Calculated properties

Crystal & Space group & Theory & Remark & Average DOS within approximately ±0.2 eV of the Fermi level [states/eV per atom] \\
\hline
Mo5 V3 & P4/mmm & r2SCAN+rVV10 & doubtful: the average over energy may be far from the value at the Fermi level itself, and can even change the other way & 0.545 \\
Ca4 Pt1 & Pm$\bar{3}$m & hybrid DFT (HSE06) & - & 0.507 \\